We ran DFT-PBE on MgLu₄Pd₂Zn (space group R3̄m) (biaxial ε∥ = -1.2%, (0001) plane) and found that its volume is 21.3 Å³/atom.